Q: What does r2SCAN+rVV10 give for Pd2SeS3 [Pc]?
A: The unit-cell edge length a is 5.638 Å, the b-axis lattice constant is 7.619 Å and the c is 5.545 Å.